Simulation summary

According to r²SCAN, orthorhombic MnNiNp2S5 (space group Cmc2_1) has a states at the Fermi level of 0.30 per eV per atom.
At the r²SCAN level, BaRh2GaSn (space group I4mm) shows a states at the Fermi level per eV per atom of its element (Ba 5d) of 0.40, a states at the Fermi level per eV per atom of its element (Rh 4d) of 0.32, a states at the Fermi level per eV per atom of its element (Ga 4s) of 0.070, a states at the Fermi level per eV per atom of its element (Ga 4p) of 0.24, a states at the Fermi level per eV per atom of its element (Sn 5s) of 0.034 and a states at the Fermi level per eV per atom of its element (Sn 5p) of 0.36.
According to HSE, triclinic C10H13BrO4S (space group P-1) has a calculated band gap of 4.7 eV.
At the r²SCAN level, tetragonal Ge2NbSc2Ta (space group P-4m2) shows a volume of 19 Å³ per atom.
At the r2SCAN+rVV10 level, Rb2NaGeBr5 (space group Cmc21) shows a hole mass (along a) of 0.50 m_e and a hole mass (along c) of 0.78 m_e.
At the r²SCAN level, Ca2Pd6Te (space group C2/m) shows a states at Fermi level with spin-orbit coupling of 0.52 per eV per atom.
According to r²SCAN, orthorhombic AlBa2Cu (space group Amm2) has a resistivity times mean free path along worst axis of 54.6 ×10⁻¹⁶ Ω m².
According to r²SCAN, monoclinic CoGeLa2N (space group P2_1/m) has an elastic constant (C44) of 45.6 GPa, an elastic constant (C55) of 32.0 GPa, an elastic constant (C66) of 33.8 GPa, an elastic constant (C15) of 1.6 GPa, an elastic constant (C25) of -0.7 GPa and an elastic constant (C35) of -5.9 GPa.
At the r2SCAN+rVV10 level, monoclinic Fr2O2S2U (space group C2/m) shows a mean Bader basin volume (Fr) of 40.3 Å³, a mean Bader basin volume (U) of 16.6 Å³, a mean Bader basin volume (O) of 16.5 Å³ and a mean Bader basin volume (S) of 33.4 Å³.
At the r²SCAN level, hexagonal BGa2Mg3Ru3 (space group P-62m) shows a quadrupole coupling size (Ru) of 15.7 MHz, a highest NQR line (Ru) of 4.71 MHz, a field gradient Vzz (Ga) of 14.4 ×10²¹ V/m², a field gradient's asymmetry (Ga) of 0.00, a quadrupole coupling size (Ga) of 59.6 MHz and a highest NQR line (Ga) of 29.8 MHz.
According to r2SCAN+rVV10, trigonal MoSe2Te2W (space group P-3m1) has an elastic constant (C11) of 165 GPa, an elastic constant (C12) of 36.5 GPa, an elastic constant (C13) of 11.3 GPa, an elastic constant (C33) of 46.7 GPa, an elastic constant (C44) of 17.0 GPa and an elastic constant (C14) of -0.1 GPa.
According to r²SCAN, Sc5Ru3 (space group P63/mcm) has an absorption of a small sphere in water (400 to 700 nm) of 11 μm²/μm³ and an absorption of a small sphere in water (700 to 1350 nm) of 4.1 μm²/μm³.
According to r²SCAN, cubic Hf6In2N (space group Fm-3m) has a plasma frequency of 2.09 eV, a rms Fermi velocity of 1.82 ×10⁵ m/s and a resistivity times mean free path of 22.0 ×10⁻¹⁶ Ω m².
At the r2SCAN+U shifted to the HSE06 gap level, triclinic NbO24P6V3 (space group P1) shows a refractive index at 589 nm (at 40° from a) of 2.20, a refractive index at 589 nm (at 50° from a) of 2.29 and a refractive index at 589 nm (at 37° from b) of 3.36.
At the r2SCAN+U level, tetragonal Ag4F6Ni (space group P4/mnc) shows an effective density of valence states at 300 K of 4.6e+20 per cm³, a distance to the next valence band of its spin of 0.00 eV and a distance to the valence top of the other spin of 0.02 eV.
According to r2SCAN+rVV10, monoclinic Te3TiZr (space group P2_1/m) has a nearest neighbours (Ti–Te) of 2.70 Å and a nearest neighbours (Zr–Te) of 2.86 Å.
At the r²SCAN level, monoclinic FeO12Pu3Rb2 (space group C2/m) shows a magnetisation of 0.38 T.
At the r2SCAN+rVV10 level, YInS2 (space group R3m) shows an electrons per atom (filled shells, Y 4d) of 1.8, an electrons per atom (filled shells, In 5s) of 1.8, a band centre from the valence band top (filled shells, In 5s) of -3.33 eV, an electrons per atom (filled shells, In 5p) of 1.0, an electrons per atom (filled shells, S 3p) of 4.7 and a band centre from the valence band top (filled shells, S 3p) of -2.97 eV.
According to r2SCAN+U shifted to the HSE06 gap, TlFeMo2O8 (space group P-3m1) has a refractive index at long wavelengths of 2.02, an electronic permittivity of 4.08, a refractive index at 589 nm of 2.09, a birefringence at long wavelengths of 0.018, a birefringence at 589 nm of 0.014 and a Abbe number of 18.
According to r²SCAN, orthorhombic Ag2GaGeSr (space group Imm2) has a unscreened plasma energy of free electrons of 4.66 eV, a least unscreened plasma energy over polarisations of 3.93 eV, a lowest plasmon of 11.35 eV, a sunlight absorbed by an opaque piece of 45 %, a daylight through a 10 nm film of 21 % and a width of hyperbolic range of 0.00 eV.
According to r2SCAN+rVV10, K2NpPuBr8 (space group P-1) has a volume of 37 Å³ per atom.
At the r²SCAN level, rhombohedral C3Mg2Ti5 (space group R-3m) shows a permittivity at 633 nm (ε1) of 3.3 and a permittivity at 633 nm (ε2) of 15.
At the r²SCAN level, cubic Al16Ru7Zr6 (space group Fm-3m) shows a bulk modulus of 158 GPa.
According to r2SCAN shifted to the HSE06 gap, monoclinic AgCuO2 (space group P2_1/c) has a refractive index at long wavelengths of 3.60, an electronic permittivity of 12.9, a refractive index at 589 nm of 3.59, a birefringence at long wavelengths of 1.052, a birefringence at 589 nm of 0.795 and an onset of direct absorption at 1 per μm of 1.37 eV.